bare Ru(0001) versus amorphous HfO2 with 6.7 OH per nm², initial uptake of tetrakis(dimethylamido)hafnium after the inhibitor diethyl sulfide (100 Pa; a layer with a one-molecule gap in each cell wherever it stays), precursor at 10 Pa by transition-state theory on rev-vdW-DF2//r²SCAN+rVV10 (no better than guessing on published processes) (remark: this method missed its lab check on sticking probabilities; first steps on ideal surfaces, not a film's selectivity; one patch of a glass that a learned potential made; this approach missed its lab check on selectivity; uptake on Ru(0001) is rough) => log10[uptake rate on Ru(0001) / uptake rate on HfO₂] at 150 °C -6.5, log10[uptake rate on Ru(0001) / uptake rate on HfO₂] at 250 °C -7.3, log10[uptake rate on Ru(0001) / uptake rate on HfO₂] at 350 °C -7.6